ordered CdTe0.5Se0.5 (space group P-4m2, no. 115), neutral vacancy on the Te sublattice, supercell size: 32 atoms, reference: pure elements by DFT-PBE => formation energy 2.25 eV
rutile TiO2 (space group P42/mnm), neutral O interstitial, 24-atom cell, O-rich by DFT-PBEsol => formation energy 1.78 eV
CdZn5S3Te3 (space group P3m1, no. 156), neutral Te on the S site (site 3 of 3), supercell size: 36 atoms, reference: pure elements by DFT (LDA) => formation energy 0.76 eV
TaMoS2Se2 (space group P3m1, no. 156), neutral Se on the S site (next to 3 Ta), supercell size: 24 atoms, reference: pure elements by PET-OMAD-S (machine-learned potential) (remark: doubtful: it includes the strain energy of another functional's geometry) => formation energy 0.54 eV
ordered Mg0.25Zn0.75O (space group P3m1, no. 156), neutral Zn self-interstitial, supercell size: 32 atoms, reference: pure elements by DFT-PBE => formation energy 3.66 eV
ordered MoS1.5Te0.5 (space group P3m1, no. 156), neutral vacancy on the S sublattice (site 1 of 3), supercell size: 24 atoms, reference: pure elements by rVV10 => formation energy 3.22 eV
ordered W0.25Mo0.75STe (space group Pm, no. 6), neutral vacancy on the S sublattice (site 1 of 4), supercell size: 24 atoms, reference: pure elements by rev-vdW-DF2 => formation energy 3.73 eV
ordered Ga0.75Al0.25P (space group Pmm2, no. 25), neutral Al on the Ga site (site 2 of 2), supercell size: 32 atoms, reference: pure elements by DFT-PBE => formation energy -0.40 eV
rhombohedral perovskite KNbO3, neutral vacancy on the O sublattice, supercell size: 35 atoms, reference: pure elements by DFT-PBE => formation energy 4.72 eV
GaAl6P7 (space group Cm), neutral P vacancy (site 1 of 7), 42-atom cell, from the pure elements by DFT (r2SCAN) => formation energy 4.76 eV
ordered PtSi0.25Ge0.75 (space group Pm, no. 6), neutral vacancy on the Pt sublattice (site 3 of 4), supercell size: 32 atoms, reference: pure elements by DFT-PBE (remark: doubtful: it includes the strain energy of another functional's geometry) => formation energy 1.07 eV
NiAl2 (space group P-3m1, no. 164), neutral vacancy on the Ni sublattice, Ni-rich environment, 27 atoms per supercell by DFT (LDA) (remark: doubtful: it includes the strain energy of another functional's geometry) => formation energy 1.74 eV
MoAlB MAB phase (space group Cmcm), neutral Mo vacancy, 30-atom cell, from the pure elements by DFT (r2SCAN) => formation energy 2.85 eV
ordered WSe1.75Te0.25 (space group P3m1, no. 156), neutral vacancy on the W sublattice (site 3 of 4), supercell size: 36 atoms, reference: pure elements by PBE+D3(BJ) => formation energy 4.87 eV
WTaN2 (space group P-6m2), neutral W vacancy, 36-atom cell, from the pure elements by DFT (r2SCAN) => formation energy -2.70 eV
HfZrNbN3 (space group Imm2), neutral Nb-on-Hf antisite, 30-atom cell, from the pure elements by DFT-PBE => formation energy 1.37 eV
ordered In0.5Al0.5P (space group P-4m2, no. 115), neutral P on the Al site, supercell size: 32 atoms, reference: pure elements by DFT-PBE => formation energy 3.00 eV
TaAsO5 (space group Pnma), neutral O vacancy (site 4 of 4), 28-atom cell, from the pure elements by DFT-PBE (remark: doubtful) => formation energy 1.99 eV
ordered Ga0.6Al0.4P0.4As0.6 (space group R3m, no. 160), neutral interstitial H atom, supercell size: 30 atoms, reference: pure elements by DFT (r2SCAN) (remark: doubtful: it includes the strain energy of another functional's geometry) => formation energy 2.02 eV
HfZrO4 (space group Pmmn), neutral O vacancy (site 2 of 4), 48-atom cell, from the pure elements by DFT (r2SCAN) => formation energy 6.21 eV
Ba2TaZrO6 (space group P4/mmm, no. 123), neutral vacancy on the O sublattice (next to 2 Zr), supercell size: 30 atoms, reference: pure elements by DFT (LDA) (remark: doubtful: it includes the strain energy of another functional's geometry) => formation energy 7.38 eV
ordered Na0.5Li0.5CuO2 (space group P-1, no. 2), neutral vacancy on the Cu sublattice (site 1 of 2), supercell size: 24 atoms, reference: pure elements by MACE-MPA-0 (machine-learned potential) => formation energy 4.00 eV
HfTa2Nb3N6 (space group Pm, no. 6), neutral Nb on the Ta site (site 2 of 2), supercell size: 24 atoms, reference: pure elements by DFT-PBEsol => formation energy -0.17 eV
ordered GaP0.5Sb0.5 (space group P-4m2, no. 115), neutral vacancy on the Sb sublattice, (001) biaxial strain ε = +1%, 32-atom cell, relative to the pure elements by revPBE (remark: doubtful: it includes the strain energy of another functional's geometry) => formation energy 1.14 eV